| Compound | Symmetry | System | Theory | Remark | Substitution energy E_sub [eV] |
|---|---|---|---|---|---|
| orthorhombic SrCu₂O₃ | Pmmn, orthorhombic | Br-for-O substitution (Br_O) (6-fold site), site fraction 1/24 | MACE-MPA-0 (machine-learned potential) | - | 2.86 |
| D019 WCo₃ | P6₃/mmc, hexagonal | Pt-for-Co substitution (Pt_Co), site fraction 1/18 | DFT (r2SCAN) | doubtful: it includes the strain energy of another functional's geometry | -0.36 |
| SrMnCr2O8 | P-3 | W substituting for Cr, 1 in 6 | AM05 | not the ground state; doubtful: it includes the strain energy of another functional's geometry | -0.95 |
| Ga4NP2As | Pm | C substituting for N, 1 in 4 | PET-OMAD-S (machine-learned potential) | - | 1.81 |
| orthorhombic La₂PtAuZn₄ | Amm2, orthorhombic | Ni-for-Pt substitution (Ni_Pt), site fraction 1/4 | MS-PBEl | doubtful: it includes the strain energy of another functional's geometry | 1.53 |
| FeSeS | P21/c | P substituting for S, 1 in 8 | DFT (r2SCAN) | - | 0.42 |
| Mg4YAu5 | P4/mmm | Ga substituting for Au (site 1 of 3), 1 in 20 | DFT (r2SCAN) | - | 0.87 |
| cubic RbVN₂ | Fd3̄m, cubic | P-for-N substitution (P_N), site fraction 1/16 | PET-MAD-S 1.6 (machine-learned potential) | doubtful: the cell's symmetry or starting geometry may have kept it from a lower structure | 1.59 |
| orthorhombic TaVO₅ | Pnma, orthorhombic | H-for-O substitution (H_O) (site 1 of 4), site fraction 1/20 | hybrid DFT (HSE06) | doubtful: it includes the strain energy of another functional's geometry | 4.66 |
| rhombohedral Rb₃SbF₆ | R3, rhombohedral | Zn-for-Sb substitution (Zn_Sb), site fraction 1/4 | DFT (r2SCAN) | - | 0.38 |
| A15 V3Sn | Pm-3n | Cr substituting for Sn, 1 in 8 | OFR2 | doubtful: it includes the strain energy of another functional's geometry | 0.41 |
| tetragonal ZnTa₂N₄ | I4₁/amd, tetragonal | Li-for-Zn substitution (Li_Zn), site fraction 1/4 | hybrid DFT (HSE06) | doubtful: it includes the strain energy of another functional's geometry | 1.04 |
| triclinic In₄N₂PAs | P1, triclinic | O-for-N substitution (O_N) (site 1 of 2), site fraction 1/8 | hybrid DFT (HSE06) | - | -2.88 |
| anti-CdI2-type dititanium monoxide | P3̄m1, trigonal | Al-for-Ti substitution (Al_Ti), site fraction 1/18 | SevenNet-0 (machine-learned potential) | - | 1.09 |
| Au5Cu3Sn8 | P3m1 | Al substituting for Sn (site 6 of 8), 1 in 24 | hybrid DFT (HSE06) | - | -0.06 |
| tetragonal GaAlSb₂ | I4̄2d, tetragonal | Ti-for-Al substitution (Ti_Al), site fraction 1/10 | DFT (PBEsol) | - | 1.22 |
| L12 NbRu3 | Pm-3m | Sc substituting for Nb, 1 in 8 | DFT (PBEsol) | doubtful | 0.48 |
| trigonal Cd₂Zn₂SeTe₃ | P3m1, trigonal | I-for-Te substitution (I_Te) (site 2 of 3), site fraction 1/12 | PET-OMat-S (machine-learned potential) | - | 0.18 |
| perovskite lanthanum lutetium oxide | - | Ba-for-La substitution (Ba_La), site fraction 1/8 | hybrid DFT (HSE06) | doubtful: the run may have ended in a false, metastable or unconverged electronic or spin state | 5.00 |
| Sc7In | Fm-3m | Hf substituting for Sc (next to 2 In and 10 Sc), 1 in 28 | r2SCAN+SOC | - | 0.26 |
| orthorhombic Hf₅Zn | Cmmm, orthorhombic | Mo-for-Hf substitution (Mo_Hf) (site 1 of 3), site fraction 1/30 | PET-OMAD-S (machine-learned potential) | - | 0.27 |
| trigonal InGa₃Al₄N₈ | P3m1, trigonal | Zn-for-Al substitution (Zn_Al) (site 4 of 4), site fraction 1/12 | DFT (r2SCAN) | - | 4.52 |
| orthorhombic ZrPdGe | Pnma, orthorhombic | Al-for-Ge substitution (Al_Ge), site fraction 1/8 | DFT (r2SCAN) | - | 0.62 |
| V5BGe3 | P63/mcm | Ti substituting for V (8-fold site), 1 in 20 | DFT (PBEsol) | - | -0.39 |
| tetragonal CdSb₂ | I4₁22, tetragonal | Si-for-Sb substitution (Si_Sb), site fraction 1/16 | DFT (PBEsol) | - | 1.05 |
| hexagonal TiCu₂ | P6₃/mmc, hexagonal | Zn-for-Cu substitution (Zn_Cu) (site 1 of 2), site fraction 1/24 | DFT (PBEsol) | - | -0.29 |
| HfSnS2Se2 | P3m1 | Br substituting for Se (site 2 of 4), 1 in 16 | r2SCAN+D3(BJ) | - | -0.33 |
| rhombohedral Mg₂RuGa₃ | R3̄m, rhombohedral | Zn-for-Ga substitution (Zn_Ga), site fraction 1/12 | SevenNet-0 (machine-learned potential) | - | 0.24 |
| orthorhombic SrCuO₂ | Cmcm, orthorhombic | S-for-O substitution (S_O) (3-fold site), site fraction 1/16 | SevenNet-0 (machine-learned potential) | - | 2.24 |
| tetragonal GaAl₄As₂Sb₃ | I4̄m2, tetragonal | Cd-for-Ga substitution (Cd_Ga), site fraction 1/5 | PET-MAD-S 1.6 (machine-learned potential) | - | 0.46 |
| monoclinic MnAl₅ | P2₁/m, monoclinic | Sn-for-Al substitution (Sn_Al) (site 4 of 4), site fraction 1/30 | hybrid DFT (HSE06) | - | 0.43 |
| orthorhombic ScBiO₄ | Cmmm, orthorhombic | Hf-for-Sc substitution (Hf_Sc), site fraction 1/4 | hybrid DFT (HSE06) | - | -0.89 |